DFT results

- NbRb2SeCl5 in I4mm, no. 107, pressure: 4 GPa: r2SCAN+D3(BJ) computed band gap 1.54 eV
- In2ZrY in Fm-3m, no. 225: rev-vdW-DF2 computed band gap 0.00 eV